DFT results

[r²SCAN+U] trirutile O6Ta2V, (100)-oriented surface, 2 O termination above O: specific surface energy = 1.38 J m⁻²
[r2SCAN meta-GGA] MgO (space group Fm-3m), (110) surface, ending in MgO over MgO: shift of the outer Mg atoms toward the vacuum, relative to the slab midplane = -0.13 Å, shift of the outer O atoms toward the vacuum, relative to the slab midplane = -0.05 Å
[r2SCAN meta-GGA] La5Ru2 (space group C2/c, #15), (001)-oriented surface, a half layer of La termination above La and La: shift of the outer La atoms toward the vacuum, relative to the slab midplane = -0.07 Å
[r2SCAN meta-GGA] Fe3Ni (space group R-3m, #166), (10-11)-oriented surface, a half layer of FeNi termination above 2 Fe: half the trace of the surface stress tensor (tensile positive) = 1.9 N/m